Calculated properties

At the DFT (PBEsol) level, a RbGaSbH(11-20) slab (#156) (10.9 Å thick layer) shows a surface formation energy of 0.41 J m⁻².